Simulation summary

The (0001) surface of HgBi2 (P-3m1, trigonal) was studied in r2SCAN+rVV10, where its surface energy equals 0.39 J m-2. Within DFT (r2SCAN), the (010) surface of MgB2C2 (Pnnm, orthorhombic) is found to have a surface energy of 1.51 J m-2. The (0001) surface of TlGe2Te3 (P-31m, trigonal) was studied in r2SCAN+rVV10, where its surface energy equals 0.23 J m-2. Within r2SCAN+rVV10, the (010) surface of LaBN2 (Cmc21) is found to have a surface energy of 1.44 J m-2. The (1-20) surface of Ba3TeO6 (P-1) was studied in DFT (r2SCAN), where its surface energy equals 0.92 J m-2. The (11-2) surface of Ca2MoRe2O12 (C2/c, monoclinic) was studied in DFT (r2SCAN), where its surface energy equals 0.35 J m-2. The (101) surface of alpha-niobium dioxide was studied in r2SCAN+rVV10 (remark: perhaps lowered by a distortion), where its surface energy equals 1.52 J m-2. The (11-20) surface of Li2RuSi3 (P63/mmc, hexagonal) was studied in DFT (r2SCAN), where its surface energy equals 0.95 J m-2. The (001) surface of BeSiB2As4 (I-4, tetragonal) was studied in DFT (r2SCAN), where its surface energy equals 1.24 J m-2. Within DFT (r2SCAN), the (21-31) surface of TlBa6Zr6SbO21 (R-3, rhombohedral) is found to have a surface energy of 1.13 J m-2. The (01-15) surface of Li3Pb2Lu3Te8 (R-3m, rhombohedral) was studied in r2SCAN+rVV10, where its surface energy equals 0.45 J m-2. Within DFT (r2SCAN), the (310) surface of Ca3SnS4 (Pm-3m, cubic) is found to have a surface energy of 0.57 J m-2.